Calculated properties

At the DFT (r2SCAN) level, K2Sn(SO4)2 (R-3m) shows a formation energy per atom of -1.78 eV atom⁻¹.
At the DFT (r2SCAN) level, the (107) face of GdSi₂ (I4₁/amd) shows an E_vac − EF of 3.91 eV.
According to DFT (r2SCAN), the (100) face of Ga₃ZnCa (I4mm) has a surface energy σ of 0.90 J/m^2.
At the DFT (r2SCAN) level, the (210) face of Cu₃PdLa₄ (Pm) shows a surface energy σ of 0.89 J/m^2.
According to revTPSS, monoclinic Pt₃Si has a ρ_calc of 17.53 g cm⁻³ and a N(EF) of 0.17 per eV per atom. When it is measured, the density is 17.56 g/cm³ (α, low-temperature, GePt3 type).
At the the study of doping limits (r²SCAN, against HSE06's band edges) level, In₅KS₇ (P2₁/m) shows an EC − EF at the n-type doping limit of 0.12 eV and an EF − EV at the p-type doping limit of 0.71 eV.
At the r²SCAN+rVV10 level, Gd₅N (R-3m) shows a B0 of 47 GPa.
According to G₀W₀@r²SCAN, wurtzite GaN (P63mc) (start: r²SCAN, carriers: holes) has a mh* (G0W0, lightest direction) of 1.40 m0, a G0W0 hole effective mass along the heaviest direction of 1.53 m0, an assured valence-band density of states effective mass in the G0W0 approximation of 2.21 m0, a G0W0 Fermi surface complexity factor for holes of 1.8 and an assured Fermi surface complexity factor for holes from G0W0 of 1.8.